Calculated properties

Formula, Space group, Method, Result
Cs2Ba5S2, P-3m1, r2SCAN+rVV10, formation energy -1.0 eV per atom
RuZn8Mg31O40, P4/mmm, r2SCAN, formation energy -2.6 eV per atom
AlHg2LiO4, Pma2, r2SCAN, density 7.30 g/cm³; energy above competing phases 95 meV/atom; cohesive energy 3.76 eV/atom
Rh2Pt4Pd9Cs2Te30, P-31m, r2SCAN, magnetic moment 0.0 μB per atom